Simulation summary

Q: What does DFT-r2SCAN give for an O atom (neighbours Ga at 1.87 Å (which has 4 O), Ga at 1.88 Å (4 O), Ga at 2.04 Å (5 O)) in amorphous mixed oxide of indium, gallium and zinc in the atomic proportions 1:3:2 (quenched sample no. 2, free of defects) (remark: not checked against measurements; a learned potential made the glass)?
A: The initial-state O 1s core-level binding energy shift relative to the O average in the defect-free film is 0.54 eV.

Q: What does binary-encounter-Bethe (BEB) theory on Hartree-Fock orbitals with an ωB97M-V threshold give for gaseous OsOF4 (name: tetrafluorooxoosmium) (remark: not checked against measurements; its ionization threshold is unsure; Hartree-Fock's electronic state may differ from DFT's)?
A: The total ionization cross section at an incident electron energy of 100 eV is 8.40 Å², the total ionization cross section at an incident electron energy of 200 eV is 7.94 Å², the total ionization cross section at an incident electron energy of 500 eV is 5.36 Å² and the total ionization cross section at an incident electron energy of 1000 eV is 3.44 Å².

Q: What does RPBE on r2SCAN geometries give for copper substituting for aluminum in TiAlN2 (I41/amd) (ordered phase of the alloy) (remark: not checked against measurements)?
A: The dissolution energy of Cu with elemental bulk Cu and Al as reference states is 2.87 eV.

Task: estimate the B2GP-PLYP-D3(BJ)//ωB97X-D3(BJ) result for the gas-phase dissociative electron attachment e⁻ + Ga(SiMe3)Cl2 → GaCl2⁻ + SiMe3 (remark: not checked against measurements).
Answer: thermodynamic threshold energy at 0 K 0.15 eV

Task: estimate the LAK on r2SCAN geometries result for an In atom (bonded to 4 O; to 5 O without the defect; 2.55 Å from the defect) at an O vacancy (charge 0; the missing O was bonded to 1 In and 2 Zn; nearest metals Zn at 1.7 Å, Zn at 1.7 Å, In at 2.5 Å, Ga at 3.6 Å and Zn at 3.6 Å) in a-InGaZnO4 cooled at a rate of 270 × 10¹² K/s (remark: such values missed their lab check, which had only other elements; a learned potential made the glass).
Answer: quadrupole coupling constant C_Q of ¹¹⁵In -315 MHz

Task: estimate the r2SCAN + T-matrix and Boltzmann transport result for lanthanum substituting for boron in cubic BAs (F-43m) (1 x 10^20 uncharged defects per cm³ at 300 K, lanthanum relaxed away from the ideal site, within the RTA) (remark: this method missed its lab check; rough, as an atom is too loosely held to be harmonic; its structure depends on the supercell's size).
Answer: frequency below which phonons contribute 50% of κL 3.4 THz and MFP at the 50% point of the phonon thermal conductivity accumulation function 84 nm

Q: What does ωB97M-V without VV10//ωB97X-D3(BJ) give for gaseous POBr3 (name: tribromooxophosphorus) (remark: not checked against measurements)?
A: The mean electronic polarisability at zero frequency is 13.5 Å^3.

Task: estimate the ωB97M-V/SMD//B3LYP-D4 result for Ge–O scission in Ge(OH)3-OH by HF2⁻(aq) (explicit solvation by 3 further H2O, 1 mol dm⁻³ etchant, by an associative mechanism) (remark: this method missed its lab check).
Answer: Gibbs energy ΔG of the post-reactive complex relative to the reactants at infinite separation (25 °C) -16.3 kJ/mol